| Crystal | Symmetry | Functional | R at λ = 450 nm [%] | R at λ = 550 nm [%] | R at λ = 633 nm [%] | R at λ = 650 nm [%] |
|---|---|---|---|---|---|---|
| tetragonal CoGeNb₄ | P4/mcc | r2SCAN | 55 | 57 | 59 | 59 |
| tetragonal Sc₅Se₄Si | I4/m | r2SCAN | 32 | 32 | 26 | 25 |
| CaSc3 | P-6m2 | r2SCAN | 61 | 60 | 56 | 55 |
| hexagonal GaNbNi₂ | P6₃/mmc | r2SCAN | 55 | 60 | 58 | 57 |
| Sr4N2Br | R-3m | r2SCAN+rVV10 | 24 | 20 | 17 | 17 |
| orthorhombic Ge₅La₃ | Cmcm | r2SCAN | 53 | 50 | 45 | 45 |
| Zr5Ga2C3 | R-3m | r2SCAN | 45 | 47 | 50 | 50 |
| tetragonal Ca₂Ge₃Zn₅ | P4̄m2 | r2SCAN | 64 | 57 | 62 | 62 |
| orthorhombic GaSiSr₂ | Amm2 | r2SCAN | 43 | 40 | 46 | 46 |
| Pt2InGe | Pbcm | r2SCAN | 52 | 52 | 56 | 56 |
| orthorhombic In₂NiSc₂Sn₄ | Cmmm | r2SCAN | 59 | 55 | 55 | 56 |
| Ti2IrN | R-3m | r2SCAN | 56 | 57 | 61 | 62 |
| tetragonal Ge₂Ni₉Sb | P4/mmm | r2SCAN | 55 | 65 | 70 | 70 |
| orthorhombic Ca₅Mg₆Sr | Cmmm | r2SCAN | 59 | 58 | 57 | 58 |
| orthorhombic Pd₄Si₆Y₅ | Immm | r2SCAN | 46 | 46 | 45 | 46 |
| monoclinic LaS₄Sr₂Y | P2/m | r2SCAN+rVV10 | 6 | 9 | 17 | 22 |
| tetragonal HfPt₇Si₂ | I4/mmm | r2SCAN | 56 | 56 | 54 | 53 |
| orthorhombic Mg₃Pd₂Y | Immm | r2SCAN | 57 | 68 | 68 | 68 |
| tetragonal Hf₃Pt₁₂Zr | P4/mmm | r2SCAN | 58 | 53 | 62 | 63 |
| orthorhombic AlCu₂GaY | Imm2 | r2SCAN | 42 | 42 | 61 | 64 |
| tetragonal Au₉Mg₂Zn | P4/mmm | r2SCAN | 51 | 58 | 74 | 78 |
| tetragonal AlAu₆Cu | I4/mmm | r2SCAN | 50 | 65 | 82 | 84 |
| Ca5ScAu6 | Cmmm | r2SCAN | 45 | 39 | 60 | 66 |
| tetragonal BiO₄Pd₂ | I4₁/a | r2SCAN | 28 | 23 | 27 | 27 |
| orthorhombic La₂PtZn₅ | Cmcm | r2SCAN | 52 | 61 | 65 | 66 |
| tetragonal LaPdY₂ | P4/mmm | r2SCAN | 58 | 55 | 61 | 61 |
| RhPt2Ag | R-3m | r2SCAN | 64 | 72 | 73 | 74 |
| tetragonal CaSn₂Sr | P4/mmm | r2SCAN | 40 | 53 | 63 | 65 |
| hexagonal Ni₁₂P₇Sc₂ | P6̄ | r2SCAN | 41 | 47 | 48 | 48 |
| monoclinic Cu₂IrNi₂Zn₂ | C2/m | r2SCAN | 61 | 62 | 66 | 66 |
| cubic BiCu₄Mg | F4̄3m | r2SCAN | 58 | 63 | 64 | 64 |
| CrMnNi2 | I4/mmm | r2SCAN | 66 | 67 | 66 | 65 |